Computed values

Task: estimate the DFT-r2SCAN result for H2 K1 Pd1 Rb1 (space group #107).
Answer: effective mass of electrons in the (001) plane 0.30 mₑ and conduction-band effective mass along c 0.73 mₑ

Q: What does DFT-r2SCAN give for Ag2FeGeS4 (space group I-42m)?
A: The effective mass of electrons in the (001) plane is 3.9 mₑ and the conduction-band effective mass along c is 4.0 mₑ.